Computed values

With DFT (PBEsol), we obtain for cubic manganese hexafluorozirconate (+0.5% biaxial strain in the (001) plane) a lowest optical phonon frequency at Γ (imaginary shown as negative) of 30.61 cm⁻¹.